Calculated properties

With PBEsol, we obtain for a neutral Ir vacancy in Mo$_6$IrPt (Pm-3, no. 200) (calculated in a cell of 32 atoms) a density of states within about 0.4 eV of the Fermi level of 0.982 states/eV per atom.

Calculations on bcc Fe (Im-3m) with LAK yield a density of states within about 0.4 eV of the Fermi level of 0.614 states/eV per atom, a spin polarisation near the Fermi level of -64.96 % and a largest spin moment on one atom of 2.744 μB. Experimentally, Fe (Im-3m) has an ordered moment of 2.18 μB (for Fe, spin moment, 3d plus 4s, neutron diffraction).

With PBE, we obtain for the neutral H interstitial in HfNbZr$_2$O$_8$ (Fmm2, no. 42) (calculated in a cell of 24 atoms) (remark: doubtful) a density of states within about 0.4 eV of the Fermi level of 0.185 states/eV per atom.

Calculations on a neutral Al vacancy in Al$_2$Cu (P-3m1, no. 164) (in-plane biaxial strain of +2%, (0001) orientation (pseudocubic {111}), 27-atom simulation cell) with SCAN (remark: doubtful) yield a density of states within about 0.4 eV of the Fermi level of 0.342 states/eV per atom.

Calculations on Ag replacing Ni in Ru$_2$Ni (P-3m1, no. 164) (25% Ag doping) with PBEsol yield a density of states within about 0.4 eV of the Fermi level of 1.200 states/eV per atom.

Calculations on Ga replacing Si (next to 1 Co, 6 Ni and 6 Si) in CoNi$_3$Si$_4$ (R3, no. 146) (1 out of 16) with PBE yield a density of states within about 0.4 eV of the Fermi level of 0.344 states/eV per atom.

With PBE, we obtain for TiNbAlC (P-6m2, no. 187) a density of states within about 0.4 eV of the Fermi level of 0.358 states/eV per atom.

Calculations on a neutral W vacancy (next to 5 S and 1 Se) in NbW$_3$S$_5$Se$_3$ (Cm, no. 8) (calculated in a cell of 24 atoms) with PBE+D3(BJ) (remark: doubtful) yield a density of states within about 0.4 eV of the Fermi level of 0.440 states/eV per atom.

With r²SCAN, we obtain for TaMoAs$_4$ (P1, no. 1) a density of states within about 0.4 eV of the Fermi level of 0.401 states/eV per atom.

With r²SCAN, we obtain for BaCdO$_2$ (P4/mmm, no. 123) (remark: doubtful) a density of states within about 0.4 eV of the Fermi level of 0.092 states/eV per atom.

With PBEsol, we obtain for Ba$_2$HfTaO$_6$ (P4/mmm, no. 123) a density of states within about 0.4 eV of the Fermi level of 0.186 states/eV per atom.

Calculations on a neutral O vacancy (3-fold site) in InFeO$_3$ (P6$_3$/mmc, no. 194) (calculated in a cell of 30 atoms) with LDA yield a density of states within about 0.4 eV of the Fermi level of 0.507 states/eV per atom, a spin polarisation near the Fermi level of -71.70 %, a net spin moment of the cell of 14.99 μB and a largest spin moment on one atom of 2.249 μB.

Calculations on Al substituting for Sn (site 4 of 4) in Sn4S5Te3 (Cm) (25% Al) with LDA yield a density of states within about 0.4 eV of the Fermi level of 0.370 states/eV per atom.

With rSCAN, we obtain for neutral Ga on the In site (site 2 of 2) in In$_2$GaSb$_3$ (P3m1, no. 156) (in-plane biaxial strain of +2%, (0001) orientation (pseudocubic {111}), 24-atom simulation cell) (remark: doubtful) a density of states within about 0.4 eV of the Fermi level of 0.042 states/eV per atom.

Calculations on Fe$_2$CoNi (P4/mmm, no. 123) with PBE yield a density of states within about 0.4 eV of the Fermi level of 0.992 states/eV per atom, a spin polarisation near the Fermi level of -40.34 % and a largest spin moment on one atom of 2.537 μB.

Calculations on a neutral Hf vacancy (next to 3 Ge and 4 Si) in HfTiSiGe (P1) (32-atom cell) with PBE yield a density of states within about 0.4 eV of the Fermi level of 0.453 states/eV per atom.